First-principles data

ωB97X-D3(BJ) predicts that the gas-phase abstraction Rh(cod)Cp + CH3 → Rh(cyclo[CH2CH2CHCHCH2CHCHCH])Cp + CH4 (cod: 1,5-cyclooctadiene) has a R_C–H (reacting bond in reactant 1) of 1.10 Å, a first-reactant Mayer bond order for the C–H bond that undergoes reaction of 0.93, a Hirshfeld partial charge on the Rh atom of the first reactant of 0.35 e and a Hirshfeld atomic charge of the carbon at the reaction centre in the first reactant of -0.08 e.

B3LYP-D4/C-PCM with 12 explicit outer waters gives [InCl3(OH)(H2O)2]− in water (octahedral, S = 0) an average indium–chlorine bond length of 2.544 Å, an average In–OH bond length of 2.134 Å, an average indium–water bond length of 2.272 Å, a count of donated hydrogen bonds to outer-sphere water of 5 and a nHB accepted from outer-shell waters of 6.